DFT results

crystal  system  method  remark  result
CH3NC(CH3)NCH adsorbed on Ru(10-11)  -  rev-vdW-DF2  this method missed its lab check  ΔE$_{form}$ with CH$_{4}$, NH$_{3}$ and H$_{2}$ gases as the energy reference 2.45 eV
N$_{2}$ interstitial in amorphous InGaZnO$_{4}$ with a low mass density of 5.24 g cm⁻³  at a site next to a void, relaxing in charge state 0 to molecular N$_{2}$ with one N not bonded to any metal and the other bonded to Zn at 2.41 Å, Fermi level at the CBM, relative to N$_{2}$ gas  HSE06 (relaxed in HSE06)  a learned potential made the glass; not checked against measurements; without dispersion; one site in one model  charged-state formation energy (q = 0) 0.05 eV
Ir(CH$_{2}$CHCCH$_{2}$)/Ir(211)  -  rev-vdW-DF2  this method missed its lab check  formation energy (reference species: Ir(s), CH$_{4}$(g), H$_{2}$(g)) 2.83 eV
BH$_{2}$ on (CH$_{3}$)$_{3}$CN-precovered Mo(110) (1.7 (CH$_{3}$)$_{3}$CN/nm²)  1.75 nm² of surface per periodic cell  r²SCAN+rVV10//rev-vdW-DF2  the same calculation in rev-vdW-DF2 missed its lab check on clean surfaces  reaction energy of formation from gaseous BH$_{3}$ and gaseous H$_{2}$ -2.76 eV
Rh(cod)Cp adsorbed on Rh(111) precovered with 1.3 (Cp) per nm²  1.57 nm² cell, cod: 1,5-cyclooctadiene  RPBE//rev-vdW-DF2  the same calculation in rev-vdW-DF2 missed its lab check on clean surfaces  formation energy (against Rh(cod)Cp(g)) 0.66 eV; change in adsorbate binding energy from the clean surface (positive = weakened, negative = strengthened) 0.47 eV
H interstitial near Si$_{3}$N$_{4}$ on both polar faces of Al$_{0.25}$Ga$_{0.75}$N  5.8 Å into the Al0.25Ga0.75N from interface 2, the N face, (000-1), of Al0.25Ga0.75N against Si3N4, bonded to 1 N at charge +1, bonded to 3 Al at charge -1, Fermi level at the VBM of Al0.25Ga0.75N, against H2 molecules  DFT (r2SCAN)  one site in one model; the H stays a proton, with its electrons on the stack's own atoms; not checked against measurements  ΔH$_{f}$ (q = 0) 2.85 eV